DFT results

Na2CuInP2 in P-4m2, (0 0 1) surface, 7.1-Å-thick slab
functional: HSE06
computed VBM–CBM gap: 0.81 eV